DFT results

hexagonal ordered Ba<sub>1.5</sub>Sr<sub>1.5</sub>SbN (space group P6<sub>3</sub>/mmc, no. 194) by r²SCAN+rVV10 => mean Bader atomic volume of barium 27.9 Å^3, mean Bader atomic volume of strontium 20.9 Å^3, mean Bader atomic volume of antimony 57.4 Å^3, mean Bader atomic volume of nitrogen 19.4 Å^3
cubic BiBa<sub>3</sub>O (space group Pm-3m, no. 221) by r²SCAN+rVV10 => mean Bader atomic volume of barium 29.0 Å^3, mean Bader atomic volume of bismuth 55.7 Å^3, mean Bader atomic volume of oxygen 15.8 Å^3